1. ZrHfSrBaO₆ (P2₁): DFT-r2SCAN √⟨u²⟩ per Cartesian component for Ba at 298 K 0.079 Å, √⟨u²⟩ per Cartesian component for Sr at 298 K 0.101 Å, √⟨u²⟩ per Cartesian component for Hf at 298 K 0.055 Å, √⟨u²⟩ per Cartesian component for Zr at 298 K 0.057 Å, √⟨u²⟩ per Cartesian component for O at 298 K 0.099 Å
2. CoFe₃ (Cmmm): DFT-r2SCAN √⟨u²⟩ per Cartesian component for Fe at 298 K 0.060 Å, √⟨u²⟩ per Cartesian component for Co at 298 K 0.059 Å